DFT results

formula & symmetry & system & functional & remark & net magnetic moment [μB per atom] \\
\hline
Ba$_2$UMnS$_2$O$_4$ & I4/mmm, No. 139 & - & SOGGA & - & 0.50 \\
TaMoFe$_4$ & - & (10$\bar{1}$0) surface slab, roughly 8 Å in thickness, outermost Fe sites occupied by Co & DFT-PBEsol & - & 0.51 \\
TiMn$_2$Sb(1 1 0) & Fm$\bar{3}$m, No. 225 & 6.4 Å thick layer & BEEF-vdW & doubtful & 0.77 \\
CoCr$_2$Te$_4$(1 1 0) & C2/m, No. 12 & 11.2 Å thick layer & HSE12 & - & 1.04 \\
Gd2BiO2 & I4/mmm & (100) surface, 5.8 Å film & DFT-r2SCAN & - & 2.85 \\
MnFe$_2$Ni$_3$(1 0 0) & P4/nmm, No. 129 & 3.5 Å thick layer & DFT-PBEsol & - & 1.97 \\
NdTeCl & - & (001) surface slab, roughly 8 angstroms thick & MS0 & - & 1.00 \\
Mg$_4$CuO$_5$ & I4/m, No. 87 & - & v2-sregTM & - & 0.10 \\